## Pca2₁ Hf0.5Zr0.5O2 with 12.5% Ta on cation sites and 6.25% N on anion sites, zero stress, single Hf14Zr14Ta4O60N4 SQS, homogeneous polarization switching via Pbcm, O ions crossing the cation planes
DFT-LDA results
remark: not checked against measurements
ΔE_sw (switching barrier): 138.1 meV per formula unit
end-point energy difference of the switching path (final minus initial) at fixed dopant arrangement: 4.8 meV per formula unit
P_sp (half the switching charge along c): 66.6 μC cm⁻²

## polar orthorhombic (Pca21) HfO2 with N on 3.12% of the anion sites and compensating vacancies on 1.56% of the O sites, (111) film strained 0% biaxially, Hf32O61N2 model cell, uniform switching in which each polar layer turns spacer and each spacer turns polar
r2SCAN meta-GGA results
remark: not checked against measurements; another path to the same state is lower
ΔE_sw (switching barrier): 88.0 meV per formula unit

## polar orthorhombic (Pca21) HfO2 with Sc on 12.5% of the cation sites and compensating vacancies on 3.12% of the O sites, (001) film at 0% biaxial strain, one quasi-random Hf28Sc4O62 cell, lowest unconstrained path found for polarization reversal in 32 formula units
DFT-LDA results
remark: not checked against measurements; the path passes a structure below both polar states
ΔE_sw (switching barrier): 25.5 meV per formula unit

## wurtzite AlN with Ca on 8.33% of the cation sites and Zr on 8.33% of the cation sites, (0001) film at +1% biaxial strain, one quasi-random Al40Ca4Zr4N48 cell, lowest unconstrained path found for polarization reversal in 48 formula units
DFT-LDA results
remark: not checked against measurements
ΔE_sw (switching barrier): 66.8 meV per formula unit

## polar Pca2₁ phase of Hf0.5Zr0.5O2 with 3.12 cat.% Mg and compensating vacancies on 1.56% of O sites, (001)-oriented film at +3% epitaxial strain, biaxial, one Zr16Hf15MgO63 special quasirandom structure, uniform switching through the Pbcm phase, oxygen ions passing through the cation planes
DFT (PBEsol) results
remark: not checked against measurements
ΔE_sw (switching barrier): 155.5 meV per formula unit
end-point energy difference of the switching path (final minus initial) at fixed dopant arrangement: 0.6 meV per formula unit
P_sp (half the switching charge along c): 71.6 μC cm⁻²

## wurtzite GaN with In on 8.33% of the cation sites, (0001) film at +3% biaxial strain, one quasi-random Ga44In4N48 cell, lowest unconstrained path found for polarization reversal in 48 formula units
DFT-LDA results
remark: not checked against measurements
ΔE_sw (switching barrier): 102.6 meV per formula unit

## polar Pca2₁ ZrO2 with cation-site fractions of 6.25% Sr and 6.25% W, zero pressure, single Zr28Sr2W2O64 SQS realization, uniform (no nucleation or domain walls) switching through the tetragonal phase
DFT (PBEsol) results
remark: not checked against measurements; probably an upper bound
ΔE_sw (switching barrier): 15.7 meV per formula unit

## polar Pca2₁ HfO2 with cation-site fractions of 9.38% Sc and 9.38% V, zero stress, single Hf26Sc3V3O64 SQS, homogeneous polarization switching via Pbcm, O ions crossing the cation planes
HSE06 on r2SCAN+rVV10 geometries results
remark: not checked against measurements
ΔE_sw (switching barrier): 161.6 meV per formula unit